First-principles data

Q: What does transition-state theory on RPBE//r2SCAN+rVV10 give for the reaction O-SiHMe2* + O3 → O-SiHMe(OOOMe)* (oxidant's insertion; following O-H* + SiH2Me2 → O-SiHMe2* + H2; the grafted Si is bonded to one O of the surface) on α-cristobalite SiO2(101) terminated by 4.9 non-geminal single silanol groups per nm² (1.63 nm² surface cell) (remark: not checked against measurements; a lower path may exist; a spin crossing wasn't calculated; one determinant describes ozone poorly; other bonds change too)?
A: The log rate (base 10, s⁻¹ per free site) with the gas at 1 Torr as the initial state, at 100 °C is -13.4, the log rate (base 10, s⁻¹ per free site) with the gas at 1 Torr as the initial state, at 200 °C is -10.2, the log rate (base 10, s⁻¹ per free site) with the gas at 1 Torr as the initial state, at 300 °C is -8.0 and the log rate (base 10, s⁻¹ per free site) with the gas at 1 Torr as the initial state, at 400 °C is -6.5.